{"formula": "CsGeBr2F", "sg": "Cm, no. 8", "xc": "r²SCAN+rVV10 shifted to the HSE06 gap", "calculated offset of the absorption onset above the band gap [eV]": 0.02, "energy at which direct absorption first reaches 10 per micrometre [eV]": 2.91, "optical absorption coefficient for vertical transitions at a wavelength of 589 nm [per μm]": 0.00, "η_max of an ideal 0.5 μm thick solar cell (direct transitions only) [%]": 10.3}
{"formula": "Ga3SnB4O12", "sg": "R32, no. 155", "xc": "r2SCAN", "cell volume per atom [Å³/atom]": 9.6}